Computed values

At the LDA level, rhombohedral LuBSe3 (R-3c) shows a bulk modulus B of 66 GPa.
At the rev-vdW-DF2 level, tetragonal ordered Ta0.5Nb0.5Ag (P4/mmm) (remark: doubtful) shows a density of states N(E) averaged over approximately EF ± 0.2 eV of 0.937 states/eV per atom.